According to VASP (PBEsol), GaAs doped to 10^20.3 cm⁻³ with beryllium and grown at 600 °C with the anion chemical potential a fraction 0.7 of the way from the anion-poor to the anion-rich limit (remark: in holes, at the solubility limit) has a log10 of the doping limit in cm⁻³ of 20.65.

According to DFT-r2SCAN, Ba2PdAu(210) surface [P21/m] has a surface formation energy of 0.47 J/m^2.

According to DFT-r2SCAN, Na8HgCd3Cl16 [Pm] has a formation enthalpy of -1.69 eV per atom.

At the DFT-r2SCAN level, Ge2O3Cl2 [P321] shows a volume of 26.2 Å^3/atom.

In experiments on Ba4Al5 (P63/mmc), the density is 3.88 g/cm³ (single crystal, measured density). According to DFT-r2SCAN, Ba4Al5 [P63/mmc] has a mass density of 3.93 g/cc.

At the DFT-r2SCAN level, hole-doped Br/Si3/H (p = 2×10¹³ cm⁻²) shows a Stark contribution to the band-gap shift of 31 meV and a capacitive equivalent oxide thickness (CET) of 1.39 nm.

At the DFT code (r2SCAN) level, Al-doped Ge (10^20.2 cm⁻³) grown at 580 °C shows a log₁₀ of the free-hole density n_h in cm⁻³ of 20.20, an E_A − E_V of 0.00709 eV and a solute supersaturation Δμ of -0.263 eV.

At the DFT code (r2SCAN) level, WSe2, doped with 10^19.8 cm⁻³ Nb, grown at 600 °C with anion share 0.1 shows a log₁₀ of the free-hole density n_h in cm⁻³ of 19.80, an E_A − E_V of 0.0823 eV and a solute supersaturation Δμ of -0.353 eV.